First-principles data

a mean-field microkinetic model on rev-vdW-DF2 (worse than guessing on published processes) predicts that thermal ALD of Mo on Mo(110) from MoO2I2, then O2 (doses: 10 Pa for 2 s then 100 Pa for 10 s, with 5 s purges) (remark: this model missed its lab check; saturation is unsure, as dense layers rebuild the surface; no growth of Mo, with solid MoO2 favoured; that may be false, as this functional puts deposition too far uphill) has a net Mo GPC at 100 °C of 0.00 atoms/nm², a net Mo GPC at 200 °C of 0.00 atoms/nm², a net Mo GPC at 300 °C of 0.00 atoms/nm² and a net Mo GPC at 400 °C of 0.00 atoms/nm².